{"compound": "Ba2CdTe3", "space_group": "Pnma", "system": "(100) surface", "method": "r²SCAN+rVV10", "surface energy [J/m2]": 0.56}
{"compound": "BaMgSbCl", "space_group": "R-3m", "method": "HSE", "theoretical band gap [eV]": 1.98}